DFT results

Compound, Space group, Theory, Result
Ti4Au2Ga5, P2/m, r2SCAN, "electrons per atom (filled shells, Ga 4p) 2.3; band centre from the Fermi level (filled shells, Ga 4p) -3.45 eV"
CrCo3Ni4, I4/mmm, r2SCAN, "electrons per atom (filled shells, Cr 3d) 5.2; band centre from the Fermi level (filled shells, Cr 3d) -2.15 eV; electrons per atom (filled shells, Co 3d) 7.7; band centre from the Fermi level (filled shells, Co 3d) -2.84 eV; electrons per atom (filled shells, Ni 3d) 8.8; band centre from the Fermi level (filled shells, Ni 3d) -2.38 eV"
BaSc4O6, Cmcm, r2SCAN, "electrons per atom (filled shells, Ba 5p) 5.8; band centre from the Fermi level (filled shells, Ba 5p) -14.23 eV; electrons per atom (filled shells, Sc 3d) 1.4; band centre from the Fermi level (filled shells, Sc 3d) -4.95 eV; electrons per atom (filled shells, O 2p) 5.0; band centre from the Fermi level (filled shells, O 2p) -6.25 eV"
CuGeO3, P21/c, r2SCAN, "electrons per atom (filled shells, O 2p) 5.1; band centre from the valence band top (filled shells, O 2p) -3.84 eV"
Ba2Zn3GaGe4, P-4m2, r2SCAN, "electrons per atom (filled shells, Ba 5p) 6.0; band centre from the Fermi level (filled shells, Ba 5p) -13.74 eV; electrons per atom (filled shells, Zn 3d) 10; band centre from the Fermi level (filled shells, Zn 3d) -7.60 eV; electrons per atom (filled shells, Ga 4s) 1.3; band centre from the Fermi level (filled shells, Ga 4s) -6.66 eV"
C14H14B2N2NiO8S4, P-1, r2SCAN+rVV10, "electrons per atom (filled shells, N 2p) 2.9; band centre from the valence band top (filled shells, N 2p) -7.60 eV; electrons per atom (filled shells, H 1s) 0.5; band centre from the valence band top (filled shells, H 1s) -7.81 eV; electrons per atom (filled shells, Ni 3d) 8.7; band centre from the valence band top (filled shells, Ni 3d) -1.56 eV"
tetragonal double perovskite Sr2GaSbO6, -, r2SCAN, "electrons per atom (filled shells, Sb 5p) 1.1; band centre from the valence band top (filled shells, Sb 5p) -4.61 eV; electrons per atom (filled shells, O 2p) 5.2; band centre from the valence band top (filled shells, O 2p) -1.98 eV"
Mg6Zn7, R-3m, r2SCAN, "electrons per atom (filled shells, Zn 3d) 10; band centre from the Fermi level (filled shells, Zn 3d) -7.87 eV"